tetragonal BaAgZnAs2 [I-4m2] by r2SCAN → ΔEf -0.63 eV atom⁻¹
tetragonal SrRhGeSi2 [I4mm] by PET-OMat-S (machine-learned potential) → ΔEf -0.58 eV atom⁻¹
rhombohedral W2NiAl3 [R-3m] by RPA@r2SCAN → ΔEf -0.23 eV atom⁻¹
Be2SiGeP3Sb [P1] by SCAN → ΔEf -0.24 eV atom⁻¹
cubic ScPdAuZn [F-43m] by mBEEF → ΔEf -0.78 eV atom⁻¹
monoclinic In6Al2N5As3 [Cm] by HSE06 → ΔEf -0.12 eV atom⁻¹
tetragonal AgGa2PTe2 [I-4m2] by r2SCAN → ΔEf -0.33 eV atom⁻¹
ZrCoZn [Cmcm] by MACE-MPA-0 (machine-learned potential) → ΔEf -0.37 eV atom⁻¹
CaAsPN4 [Cc] by SCAN (remark: doubtful: it includes the strain energy of another functional's geometry) → ΔEf -0.60 eV atom⁻¹
MgCdZn3Te5 [R3m] by SevenNet-0 (machine-learned potential) → ΔEf -0.56 eV atom⁻¹
orthorhombic In2Al2As3N [Amm2] by r2SCAN+D3(BJ) → ΔEf -0.38 eV atom⁻¹
orthorhombic ordered AlP0.6Sb0.4 [Imm2] by PET-OMAD-S (machine-learned potential) → ΔEf -0.35 eV atom⁻¹
trigonal Al3As3Si3SeS2 [P31m] by r2SCAN+rVV10 → ΔEf -0.55 eV atom⁻¹
tetragonal Ag2Cu3Zn [P4/mmm] by LDA → ΔEf 0.04 eV atom⁻¹
tetragonal ordered Sc3Ag2Al0.5In0.5 [I4/mmm] by PBEsol → ΔEf -0.37 eV atom⁻¹
tetragonal ordered MnIn0.5Ga0.5 [P4/mmm] by HSE06 (remark: doubtful) → ΔEf -0.05 eV atom⁻¹
KAlSbH [R3m] by WC → ΔEf -0.38 eV atom⁻¹
orthorhombic Ga2Se3 [Pnma] by LDA (remark: doubtful: it includes the strain energy of another functional's geometry) → ΔEf -0.45 eV atom⁻¹; vs experimental value: Ga2Se3 (cubic, F-43m): formation enthalpy = -408.8 kJ/mol (298 K)
hexagonal LaIr3Pt2 [P6/mmm] by HSE06 (remark: doubtful: it includes the strain energy of another functional's geometry) → ΔEf -0.57 eV atom⁻¹
rhombohedral Ga2Al5As5P2 [R3m] by PET-OMat-S (machine-learned potential) → ΔEf -0.46 eV atom⁻¹
tetragonal CsCuCl2 [P4/nmm] by LAK (remark: doubtful: it includes the strain energy of another functional's geometry) → ΔEf -1.53 eV atom⁻¹
tetragonal ordered Zn0.5Cd0.25Hg0.25Se [I-42m] by LAK (remark: doubtful: it includes the strain energy of another functional's geometry) → ΔEf -0.65 eV atom⁻¹
tetragonal ordered AlP0.25As0.25Sb0.5 [P-4m2] by PET-OMat-S (machine-learned potential) → ΔEf -0.30 eV atom⁻¹
hexagonal ordered Cd0.5Hg0.5Se0.5Te0.5 [P-6m2] by r2SCAN+rVV10 → ΔEf -0.27 eV atom⁻¹